Computed values

[harmonic transition-state theory on r2SCAN+rVV10//rev-vdW-DF2] *HCHO → *HCO + *H on CH2CHCH2*-precovered Ru(0001), 2.9 CH2CHCH2* nm⁻², 1.02 nm² of surface per periodic cell (remark: the same calculation in rev-vdW-DF2 missed its lab check on clean surfaces' barriers; any barrier to entering the layer is left out): base-10 logarithm of the reaction probability per incident gas molecule at 300 °C, if not blocked by the layer = 0.0